Calculations on TiPtSe4 (P2/m) with PBE (remark: doubtful) yield a near-Fermi-level density of states (DOS, window half-width ≈ 0.2 eV) of 0.251 states/eV per atom.